Simulation summary

Formula  Space group  Method  Result
CsTlCa2F6  Fm-3m  HSE06 hybrid DFT  net moment 0.00 μB/atom
rhombohedral lithium silver lutetium telluride LiAgLu₂Te₄  #160  HSE06 hybrid DFT  net moment 0.00 μB/atom
tetragonal nickel cobalt oxide NiCoO₂  #123  r2SCAN+U+rVV10 fit to orders  Curie-Weiss temperature by the fit to orders -289 K
rhombohedral sodium bismuth aluminum oxide NaBiAl₂O₆  #146  HSE06 hybrid DFT  computed band gap 2.26 eV
LaSc(BO3)2  R-3  DFT (PBE)  density 4.15 g/cm³; energy above competing phases 9 meV/atom; cohesive energy 7.01 eV/atom
cubic cobalt platinum nitride Co₃PtN  #221  r2SCAN meta-GGA  volume 10.9 Å³/atom
hexagonal lutetium cobalt boride LuCo₃B₂  #191  r2SCAN meta-GGA  net moment 0.05 μB/atom
monoclinic sodium copper fluoride Na₂CuF₄  #14  r2SCAN+rVV10  net moment 0.14 μB/atom